Computed values

rhombohedral ordered Cd0.2Zn0.8S0.6Se0.4 in R3m
functional: r2SCAN meta-GGA
static dielectric constant ε0: 9.1

orthorhombic Al5GaP6 in Pmm2, keeping the GaAl5As6 lattice
functional: r2SCAN meta-GGA
static dielectric constant ε0: 10.7

sellaite (MgF2), +1.6% strain applied along the [110] axis
functional: DFT (PBE)
static dielectric constant ε0: 5.5
expt.: unstrained MgF2 (P42/mnm): static permittivity = 5 (bulk value)

trigonal NiLiO6Br in P312
functional: DFT (PBE)
remark: doubtful
static dielectric constant ε0: 15.4